Simulation summary

Compound  Symmetry  Case  Method  Remark  Result  measured
RuAsTe  P2₁/c, #14  -  r2SCAN  -  density 8.44 g cm⁻³; formation energy ΔEcp relative to the most competing phases 136 meV/atom; atomisation energy per atom 4.15 eV per atom  density = 8.58 g/cm³ (arsenopyrite type, 298 K, X-ray density)
Al₁₁Mo  P3̄1m, #162  -  a learned potential, Reuss's bound at 300 K, on a structure that the potential relaxed and DFT didn't  -  Reuss-averaged bulk modulus BR at 300 K (ML potential) 91.1 GPa  -
Ag₂Mg  Cmcm, #63  -  PBEsol  -  smallest principal value of the phonon-limited resistivity tensor at 300 K 3.00 μΩ-cm; resistivity anisotropy ρ_max/ρ_min 1.37; square-wire resistivity ρ (w = 8 nm, T = 300 K) 13.0 μΩ-cm  -
InScSe₂  R3̄m, #166  -  r²SCAN+rVV10  -  net magnetization 0.00 μB per atom  -
WSnO₄  Pc, #7  -  HSE06  -  calculated direct gap Eg^dir 3.40 eV  WSnO4 (β, P213): band gap = 2.7 eV (approximate)
Ag₇Mg₈LiSb₈  I4̄m2, #119  temperature: 300  Boltzmann equation in PET-MAD, on a structure that the potential relaxed and DFT didn't  -  MLIP-BTE average phonon linewidth normalized by frequency at 300 K 8.6 %  -
SrBa₅C₁₂O₁₂N₁₂  P1̄, #2  -  r²SCAN+rVV10  -  volume 13.2 A^3/atom  -
B19 RhMo  -  -  isotropic Eliashberg theory in PBEsol  -  isotropic Eliashberg Tc 1.6 K  RhMo (phase not stated): superconducting temperature = 1.97 K
ZnMg₂As₂  I4̄2d, #122  -  the Wannier-Mott model (on r²SCAN's masses and permittivity)  -  exciton Bohr radius (Wannier-Mott model) 30.8 angstrom; exciton binding energy in the hydrogenic Wannier model 0.027 eV  -
TiBiBO₅  P2₁/c, #14  -  HSE06  -  calculated electronic band gap 4.05 eV  -
WSeS  P3̄m1, #164  -  r²SCAN+rVV10  -  volume 19.6 A^3/atom  -
BiLaO₂Se  Cmcm, #63  -  HSE06  -  calculated direct gap Eg^dir 2.89 eV  -
In₂Lu  Cmmm, #65  -  phonons alone in PBEsol, at 300 K  -  electron MFP at 300 K 10.0 nm  -
PtBaO₂  Cmcm, #63  temperature: 300  Boltzmann equation in PET-OMAD, on a structure that the potential relaxed and DFT didn't  -  direction-averaged lattice thermal conductivity at 300 K from the phonon BTE with a machine-learning interatomic potential 4.64 W/m·K; largest principal value of the lattice thermal conductivity tensor at 300 K (machine learning interatomic potential, phonon BTE) 8.27 W/m·K; lattice thermal conductivity along the least conductive direction at 300 K (BTE, machine-learned potential) 2.09 W/m·K; ratio of largest to smallest principal lattice thermal conductivity at 300 K from the phonon Boltzmann equation with a machine-learnt potential 3.95; isotopically pure mean κL at 300 K (MLIP, BTE) 4.67 W/m·K; MLIP-BTE average phonon linewidth normalized by frequency at 300 K 3.0 %  -
LaFrO₂  P6₃/mmc, #194  -  HSE06  -  static dielectric constant ε0 24.0  -
Be₂P₂Se₆  R3̄, #148  -  r²SCAN+rVV10  or more  effective electron mass mn* in the direction of largest mass 50 mₑ; largest principal effective mass of holes 50 mₑ  -